Simulation summary

Formula & Space group & Theory & Result \\
\hline
rhombohedral hafnium zirconium tantalum nitride Hf$_{3}$Zr$_{4}$TaN$_{8}$ & R$\bar{3}$m & DFT-r2SCAN & V$_{zz}$(Hf) -1.96 ×10²¹ V/m²; asymmetry parameter of the electric field gradient at Hf 0.66; Hf quadrupolar coupling constant C$_{Q}$ (absolute value) 159 MHz; highest-frequency Hf NQR line 32.6 MHz; V$_{zz}$(Ta) 0.98 ×10²¹ V/m²; asymmetry parameter of the electric field gradient at Ta 0.00 \\
monoclinic barium indium thorium telluride BaIn$_{2}$ThTe$_{4}$ & P2/m & r2SCAN+rVV10 & electron DOS effective mass 1.1 m₀; N$_{c}$ at 300 K 2.9e+19 per cm³; spacing of the two lowest CBs 0.56 eV; m$_{h}$ 0.28 m₀; valence band DOS mass 0.27 m₀; effective valence band density of states (300 K) 3.6e+18 per cm³ \\
cubic potassium silver hafnium sulfide KAg$_{3}$HfS$_{4}$ & P$\bar{4}$3m & r2SCAN+rVV10 & S quadrupolar coupling constant C$_{Q}$ (absolute value) 9.67 MHz; highest-frequency S NQR line 4.83 MHz \\
Ni2MnCl6 & C2/m & r2SCAN+U+rVV10 & V$_{zz}$(Ni) -0.40 ×10²¹ V/m²; asymmetry parameter of the electric field gradient at Ni 0.39; Ni quadrupolar coupling constant C$_{Q}$ (absolute value) 1.56 MHz; highest-frequency Ni NQR line 0.802 MHz; V$_{zz}$(Mn) 1.08 ×10²¹ V/m²; asymmetry parameter of the electric field gradient at Mn 0.85 \\